Computed values

Crystal & Space group & Case & Theory & Remark & Formation energy [eV/atom] \\
\hline
LaLuO₃ & No. 74 & - & GGA-PBEsol & - & -3.5 \\
YAgSi & No. 194 & - & r²SCAN & - & -0.6 \\
In4BPSb4 & R3m & - & DFT-LDA & doubtful: it includes the strain energy of another functional's geometry & 0.3 \\
HfZn₃AlGa₂ & No. 1 & - & HSE & doubtful: it includes the strain energy of another functional's geometry & -0.2 \\
HfTaNbWSi₂ & No. 38 & - & r2SCAN+rVV10 & doubtful: it includes the strain energy of another functional's geometry & -0.5 \\
TlCuBrI & No. 156 & - & WC & doubtful: it includes the strain energy of another functional's geometry & -0.5 \\
Y₂PdZn & No. 123 & - & r2SCAN+rVV10 & - & -0.7 \\
Ag₂NiGeSe₄ & No. 82 & ferromagnetic & OFR2 & doubtful: it includes the strain energy of another functional's geometry & -0.2 \\
Pd₃Pt₂Fe₃ & No. 166 & - & HSE & not the ground state & -0.3 \\
Mn₂Cu₂N & No. 123 & - & DFT-LDA & - & 0.2 \\
Au₅LaS₄ & No. 2 & - & GGA-PBEsol & - & -0.5 \\
Pd₄In & No. 74 & - & GGA-PBEsol & - & -0.3 \\
V₅Ge & No. 65 & - & SevenNet-l3i5 (machine-learned potential) & - & -0.2 \\
Mg₆S₂SeTe₃ & No. 156 & - & r²SCAN & - & -1.3 \\
PbCd₄S₅ & No. 139 & - & PET-MAD-S 1.6 (machine-learned potential) & - & -0.7 \\
Ag₂CuInS₄ & No. 39 & - & GGA-PBEsol & - & -0.2 \\
Hf2SnTe6 & C2/m & - & BEEF-vdW & - & -0.5 \\
Li3Y3AgCuZn & P-6 & - & mBEEF & doubtful: it includes the strain energy of another functional's geometry & -0.2 \\
Ag2MnSnS4 & I-4 & - & optB88-vdW & doubtful: it includes the strain energy of another functional's geometry & -0.5 \\
SrCuFe₂F₈ & No. 65 & - & r²SCAN & - & -2.7 \\
TiPdNiAl & No. 187 & - & r²SCAN & - & -0.6 \\
Ag4Pt & R-3m & - & DFT-LDA & - & 0.0 \\
CoCuO4 & I41md & - & GGA-PBEsol & doubtful & -0.6 \\
Cr₅Cu & No. 123 & - & SevenNet-l3i5 (machine-learned potential) & - & 0.1 \\